| formula | symmetry | system | theory | remark | E_f [eV] |
|---|---|---|---|---|---|
| orthorhombic Hf₂TiCN₂ | Imm2, #44 | neutral Hf-on-Ti antisite defect, 30-atom cell, chemical potentials of the pure elements | r2SCAN | doubtful: it includes the strain energy of another functional's geometry | -0.20 |